{"compound": "TiAg2", "space_group": "P6/mmm", "method": "r2SCAN+D4", "crystallographic density Dx [g cm⁻³]": 8.70, "total density of states (TDOS) at EF [per eV per atom]": 0.745}
{"compound": "AgScZrTe4", "space_group": "P2/m", "method": "r2SCAN+rVV10", "average volume per atom [Å³/atom]": 28.5}
{"compound": "Zr(CN2)2", "space_group": "Pnnm", "method": "r2SCAN+rVV10", "ΔEf [eV/atom]": -0.56}
{"compound": "Al2VO4", "space_group": "Imma", "method": "r2SCAN", "average volume per atom [Å³/atom]": 9.6}